According to r²SCAN+SOC, conduction electrons in triclinic Ag2CdZn3Ga2S8 (P1, No. 1) has a maximum S²σ/τ at 300 K of 1.8 ×10¹⁰ W/(m K² s), a maximum S²σ/τ at 600 K of 4.8 ×10¹⁰ W/(m K² s) and a maximum S²σ/τ at 900 K of 8.5 ×10¹⁰ W/(m K² s).

According to DFT (r2SCAN), monoclinic Sr2LuNbO6 (P21/c, No. 14) (for T = 600 K) has a 50% thermal conductivity accumulation frequency of 60 cm^-1 and a 90% thermal conductivity accumulation frequency of 217 cm^-1.